* topaz-OH (Al2SiO4(OH)2) [Pnma]: HSE06 formation enthalpy -2.5 eV per atom
* Ti4Ni2O [Fd-3m]: PBE+D3 formation enthalpy -1.1 eV per atom